Calculated properties

KLaSn2O6 (space group P4/mmm); PBEsol; ΔHf: -2.24 eV atom⁻¹
Sr2Co2O5 (space group P4/mmm), spins ferromagnetic; PBE; ΔHf: -1.83 eV atom⁻¹
CaCu2GeSe4 (space group I-4); MACE-MPA-0 (machine-learned potential); ΔHf: -0.59 eV atom⁻¹
MgZn5O6 (space group R3); PBE (remark: doubtful: it includes the strain energy of another functional's geometry); ΔHf: -1.66 eV atom⁻¹
ScAl2BN4 (space group P3m1); rev-vdW-DF2; ΔHf: -0.83 eV atom⁻¹
PbHfO3 (lead hafnate) (space group P4mm); rSCAN; ΔHf: -2.86 eV atom⁻¹
NbZr2TiO8 (space group I-4); WC; ΔHf: -3.24 eV atom⁻¹
Cs2PbSnBr6 (space group P4/m); RPBE; ΔHf: -1.56 eV atom⁻¹
RuCoNi2Si8 (space group Cm); AM05 (remark: doubtful: it includes the strain energy of another functional's geometry); ΔHf: -0.50 eV atom⁻¹
ZrNiAuIn (space group P4mm); PBEsol (remark: doubtful: it includes the strain energy of another functional's geometry); ΔHf: -0.35 eV atom⁻¹
SnSb2O6 (space group R3); PBE+D3(BJ); ΔHf: -1.31 eV atom⁻¹
HfTi3Si8 (space group C222); WC (remark: doubtful: it includes the strain energy of another functional's geometry); ΔHf: -0.63 eV atom⁻¹